According to r2SCAN+U, Na3MnCr3O8 (R-3m) has an in-plane (ab) electron effective mass of 1.7 m_e and an electron mass parallel to the c-axis of 3.3 m_e.
According to r2SCAN, Zn2(PO4)(OH) (P-1) has an electron m* at 11° relative to the a axis of 0.41 m_e, an effective electron mass at 11° to the b* axis of 0.43 m_e and an electron effective mass along a direction 11° from [001] of 0.46 m_e.